Compound  Symmetry  Method  min[E_CB2(k) − E_CB1(k)] for k near the CBM (HSE06, up to 5 eV) [eV]
Sn₃Zn₄CdHg₃PbO₁₆  P1  HSE06 hybrid DFT  2.72